First-principles data

Formula  Case  Theory  Remark  Surface stress along the cell's 7.55 Å edge (positive if tensile) [N/m]  Surface stress perpendicular to the cell's 7.55 Å edge (positive if tensile) [N/m]  Magnitude of the shear surface stress along the cell's 7.55 Å edge [N/m]
unsupported (001) thin film of I41/amd anatase TiO2 with a thickness of 6 metal-atom layers  2×2 cell of area 57 Å², 2 O added to each side in a peroxo configuration  r2SCAN+rVV10  not checked against measurements  -1.21  3.18  0.00